formula & symmetry & functional & remark & result \\
\hline
SrCdWMoO8 & I-4 & DFT (PBEsol) & - & atomic volume 13.3 Å³/atom \\
tetragonal magnesium tin nitride & I-42d, no. 122 & PBEsol+D3(BJ) & doubtful: it includes the strain energy of another functional's geometry & heat of formation -0.55 eV/atom \\